{"formula": "AgIn3As2Se2", "sg": "P-4m2", "case": "(001) surface", "xc": "r²SCAN", "surface formation energy [J/m²]": 0.21}
{"formula": "rock-salt scandium monoxide", "case": "(111) surface plane", "xc": "r²SCAN", "surface formation energy [J/m²]": 1.14}
{"formula": "triclinic Al2TeS5", "sg": "P1, #1", "case": "(101) surface plane", "xc": "r2SCAN+rVV10", "remark": "may be polar", "surface formation energy [J/m²]": 0.45}
{"formula": "hexagonal Sc3GeN2", "sg": "P63/mmc, #194", "xc": "HSE06", "net magnetic moment μ [μB/atom]": 0.00}
{"formula": "Fe5Sn2B", "sg": "I4/mcm", "xc": "r²SCAN", "cell volume per atom [Å3/atom]": 13.7}
{"formula": "hexagonal Y3Tl", "sg": "P63/mmc, #194", "case": "(0001) surface plane, slab: large", "xc": "RPBE", "RPBE-calculated adsorption energy E_ads for COOH [eV]": -2.30, "RPBE-calculated adsorption energy E_ads for HCOO [eV]": -3.28, "COOH adsorption energy minus HCOO adsorption energy using the RPBE functional [eV]": 0.98}
{"formula": "orthorhombic Sc2WO6", "sg": "Pbcn, #60", "case": "Va_{W}^{0}, W-rich", "xc": "r²SCAN", "ΔEf [eV]": 16.07}
{"formula": "tetragonal CdZnSi2P4", "sg": "I-4, #82", "case": "Fe_{Si}", "xc": "the study of a defect (r2SCAN, against HSE06's band edges)", "formation energy of the defect with the Fermi level at mid-gap, under growth conditions that favour it [eV]": 1.54}
{"formula": "Ti7Ta8CoC16", "sg": "P-1", "case": "(1-31) surface, no spin", "xc": "r²SCAN", "E_vac − EF [eV]": 3.85}
{"formula": "trigonal Hf3OsCu2", "sg": "P-3m1, #164", "case": "(11-20) surface plane", "xc": "r²SCAN", "E_vac − EF [eV]": 4.12}
{"formula": "monoclinic AgCuGa2Te2Se2", "sg": "C2, #5", "xc": "a search for surface states (r2SCAN+rVV10)", "remark": "may differ on a face or cut of like energy", "theoretical band gap narrowing due to unoccupied surface states [eV]": 0.00, "theoretical extension of filled surface states into the gap from the valence band edge [eV]": 0.00, "theoretical portion of the bandgap spanned by surface states [eV]": 0.00}
{"formula": "tetragonal HgBeS2", "sg": "I-42d, #122", "xc": "r²SCAN", "CB to CB+1 separation ΔE at the CBM k-point [eV]": 0.85, "minimum energy spacing between the highest and second-highest valence bands near the band edge [eV]": 0.11, "effective hole mass mh* along the direction of smallest mass [m0]": 0.75, "mh* along the heaviest direction [m0]": 0.99, "energy separation between the VBM and the opposite-spin valence band edge [eV]": 0.00, "energy separation between the highest and second-highest valence bands at the VBM k-point [eV]": 0.16}
{"formula": "Y2Co2Al", "sg": "Immm", "case": "ion: Co, by: vacancy, directions: 1", "xc": "r2SCAN (on a learned potential's structures, which DFT didn't relax again where its forces were small, with any size correction from that potential's own relaxations)", "diffusion barrier of cobalt vacancies along the easiest route [eV]": 0.86}
{"formula": "monoclinic ZrTa11Si24", "sg": "C2, #5", "xc": "r²SCAN", "cell volume per atom [Å3/atom]": 14.6}
{"formula": "Ir3Si5", "sg": "P21/c", "case": "Hg on Ir's site", "xc": "r2SCAN, against HSE06's band edges", "donor ionization energy [eV]": 0.19, "acceptor level above the VBM [eV]": 1.30, "depth ΔE of the deepest defect level from the closer of Ec and Ev [eV]": 0.56}
{"formula": "tetragonal magnesium manganite", "xc": "r²SCAN", "calculated density [g/cm³]": 4.33, "decomposition energy (negative if stable) [meV per atom]": -4, "atomisation energy per atom [eV per atom]": 5.15}
{"formula": "W2MoMn3B4", "sg": "Amm2", "xc": "r²SCAN", "theoretical electronic band gap [eV]": 0.00}
{"formula": "MgNi2Sb", "sg": "Fm-3m", "xc": "GGA-PBEsol", "net magnetic moment μ [μB/atom]": 0.00}
{"formula": "tetragonal Pt5SnSi", "sg": "P4/mmm, #123", "xc": "r²SCAN", "heat of formation [eV per atom]": -0.57}
{"formula": "orthorhombic Hf6Zr3O", "sg": "Cmc21, #36", "case": "(021) surface plane", "xc": "r²SCAN", "surface formation energy [J/m²]": 2.01}
{"formula": "rhombohedral LuBiS3", "sg": "R3c, #161", "xc": "HSE06", "theoretical smallest valence-to-conduction band separation at the same k-point [eV]": 2.66, "theoretical band gap including spin-orbit coupling [eV]": 1.57}
{"formula": "cubic TbMgCo4", "sg": "F-43m, #216", "case": "(111) surface plane", "xc": "r²SCAN", "r²SCAN adsorption energy of F [eV]": -2.332}
{"formula": "tetragonal Hg3ZnTe4", "sg": "I-42m, #121", "xc": "r2SCAN+rVV10", "calculated density [g/cm³]": 7.43, "decomposition energy (negative if stable) [meV per atom]": 4, "atomisation energy per atom [eV per atom]": 1.99, "electronic DOS g(EF) [per eV per atom]": 0.00}
{"formula": "triclinic Pb7Ni8SiI8O48", "sg": "P1, #1", "xc": "HSE06", "remark": "the magnetic order is undecided", "largest local moment [Bohr magnetons]": 1.71, "saturation magnetisation μ_0M_s [T]": 0.02, "lowest energy among non-FM spin configurations, referenced to FM [meV per magnetic atom]": -1}
{"formula": "tetragonal MgHg2CdSe4", "sg": "I-42m, #121", "xc": "r²SCAN", "heat of formation [eV per atom]": -0.68}
{"formula": "tetragonal calcium imide", "sg": "I4mm, #107", "xc": "r²SCAN", "heat of formation [eV per atom]": -0.88}
{"formula": "cubic thorium monoarsenide", "sg": "Fm-3m, #225", "xc": "LDA", "theoretical electronic band gap [eV]": 0.00}
{"formula": "Ba2SrTi2O7", "sg": "I4/mmm", "case": "(001) surface", "xc": "r²SCAN", "E_vac − E_VBM [eV]": 3.34}
{"formula": "olivine-type Ca2SiSe4", "xc": "r2SCANh", "cell volume per atom [Å3/atom]": 28.3}
{"formula": "LiNbO3-type zinc metastannate", "sg": "R3c, #161", "xc": "QSGW with the vertex", "vertex-corrected QSGW band gap [eV]": 4.37, "Eg^dir (QSGW + vertex) [eV]": 4.37, "experimental value": "band gap = 3.4 eV"}
{"formula": "alpha-copper metavanadate", "xc": "r2SCAN+rVV10", "incompressibility [GPa]": 97}
{"formula": "rhombohedral Y3Cu2Al7", "sg": "R-3m, #166", "xc": "r²SCAN", "net magnetic moment μ [μB/atom]": 0.00}